Simulation summary

formula  space group  case  method  remark  result
HgBeTe2  I-42d  carriers: holes  a model fitted to full electron-phonon transport (PBEsol, on bands fitted to HSE06's, with spin-orbit coupling)  -  best power factor with holes, as a mean over directions, by a model fitted to full matrix elements 16 μW/(cm K²)
BeTe  F-43m  carriers: holes  a model fitted to full electron-phonon transport (PBEsol, on bands fitted to HSE06's, with spin-orbit coupling)  -  best power factor with holes, as a mean over directions, by a model fitted to full matrix elements 26 μW/(cm K²)
hexagonal ordered W0.5Mo0.5Se2  #187  carriers: holes  a model fitted to full electron-phonon transport (PBEsol, on bands fitted to HSE06's, with spin-orbit coupling)  -  best power factor with holes, as a mean over directions, by a model fitted to full matrix elements 74 μW/(cm K²)
tetragonal SnCaTe2  #129  carriers: holes  a model fitted to full electron-phonon transport (PBEsol, on bands fitted to HSE06's, with spin-orbit coupling)  -  best power factor with holes, as a mean over directions, by a model fitted to full matrix elements 52 μW/(cm K²)
tetragonal Be3ZnSe4  #121  carriers: holes  a model fitted to full electron-phonon transport (PBEsol, on bands fitted to HSE06's, with spin-orbit coupling)  -  best power factor with holes, as a mean over directions, by a model fitted to full matrix elements 12 μW/(cm K²)
trigonal ZnSrOTe  #156  carriers: holes  a model fitted to full electron-phonon transport (PBEsol, on bands fitted to HSE06's, with spin-orbit coupling)  -  best power factor with holes, as a mean over directions, by a model fitted to full matrix elements 3.7 μW/(cm K²)
tetragonal Be5CdSe6  #115  carriers: holes  a model fitted to full electron-phonon transport (PBEsol, on bands fitted to HSE06's, with spin-orbit coupling)  -  best power factor with holes, as a mean over directions, by a model fitted to full matrix elements 5.8 μW/(cm K²)
zinc blende gallium monophosphide  #216  carriers: holes  a model fitted to full electron-phonon transport (PBEsol, on bands fitted to HSE06's, with spin-orbit coupling)  -  best power factor with holes, as a mean over directions, by a model fitted to full matrix elements 25 μW/(cm K²)
monoclinic CdAg2SiTeS3  #8  -  a model fitted to full electron-phonon transport (PBEsol, on bands fitted to HSE06's, with spin-orbit coupling)  -  best power factor with holes, as a mean over directions, by a model fitted to full matrix elements 8.5 μW/(cm K²)
WMoS4  P-6m2  carriers: holes  a model fitted to full electron-phonon transport (PBEsol, on bands fitted to HSE06's)  -  best power factor with holes, as a mean over directions, by a model fitted to full matrix elements 28 μW/(cm K²)
tetragonal CuBTe2  #122  carriers: holes  a model fitted to full electron-phonon transport (PBEsol, on bands fitted to HSE06's, with spin-orbit coupling)  -  best power factor with holes, as a mean over directions, by a model fitted to full matrix elements 74 μW/(cm K²)
monoclinic HgAg2SiSe3S  #8  -  a model fitted to full electron-phonon transport (PBEsol, on bands fitted to HSE06's, with spin-orbit coupling)  -  best power factor with holes, as a mean over directions, by a model fitted to full matrix elements 6.1 μW/(cm K²)
LiTaIrIn  F-43m  carriers: holes  a model fitted to full electron-phonon transport (PBEsol, on bands fitted to HSE06's, with spin-orbit coupling)  -  best power factor with holes, as a mean over directions, by a model fitted to full matrix elements 50 μW/(cm K²)
orthorhombic bismuth oxysulphide (Bi2O2S)  #58  -  a model fitted to full electron-phonon transport (PBEsol, on bands fitted to HSE06's, with spin-orbit coupling)  -  best power factor with holes, as a mean over directions, by a model fitted to full matrix elements 5.9 μW/(cm K²); best power factor with electrons, as a mean over directions, by a model fitted to full matrix elements 3.3 μW/(cm K²)
monoclinic zinc diarsenide  -  -  a model fitted to full electron-phonon transport (PBEsol, on bands fitted to HSE06's)  not converged  best power factor with holes, as a mean over directions, by a model fitted to full matrix elements 20 μW/(cm K²)
delafossite silver aluminium oxide  #166  carriers: holes  a model fitted to full electron-phonon transport (PBEsol, on bands fitted to HSE06's)  not converged  best power factor with holes, as a mean over directions, by a model fitted to full matrix elements 60 μW/(cm K²)
rhombohedral HfMgN2  #166  carriers: holes  a model fitted to full electron-phonon transport (PBEsol, on bands fitted to HSE06's, with spin-orbit coupling)  -  best power factor with holes, as a mean over directions, by a model fitted to full matrix elements 15 μW/(cm K²)
cubic ordered Mg0.25Cd0.75Te  #215  -  a model fitted to full electron-phonon transport (PBEsol, on bands fitted to HSE06's, with spin-orbit coupling)  -  best power factor with holes, as a mean over directions, by a model fitted to full matrix elements 12 μW/(cm K²)
2H-moly disulfide  #194  carriers: holes  a model fitted to full electron-phonon transport (PBEsol, on bands fitted to HSE06's)  -  best power factor with holes, as a mean over directions, by a model fitted to full matrix elements 28 μW/(cm K²)
InTe  P63/mmc  carriers: holes  a model fitted to full electron-phonon transport (PBEsol, on bands fitted to HSE06's, with spin-orbit coupling)  -  best power factor with holes, as a mean over directions, by a model fitted to full matrix elements 6.7 μW/(cm K²)
orthorhombic GaSbSe  #62  carriers: holes  a model fitted to full electron-phonon transport (PBEsol, on bands fitted to HSE06's, with spin-orbit coupling)  not converged  best power factor with holes, as a mean over directions, by a model fitted to full matrix elements 15 μW/(cm K²)
trigonal Al3LiGeSb2  #156  carriers: holes  a model fitted to full electron-phonon transport (PBEsol, on bands fitted to HSE06's, with spin-orbit coupling)  -  best power factor with holes, as a mean over directions, by a model fitted to full matrix elements 21 μW/(cm K²)
β-divanadium pentoxide  -  -  a model fitted to full electron-phonon transport (PBEsol, on bands fitted to HSE06's)  -  best power factor with holes, as a mean over directions, by a model fitted to full matrix elements 3.9 μW/(cm K²)
chalcopyrite BeCN2  -  carriers: holes  a model fitted to full electron-phonon transport (PBEsol, on bands fitted to HSE06's)  -  best power factor with holes, as a mean over directions, by a model fitted to full matrix elements 66 μW/(cm K²)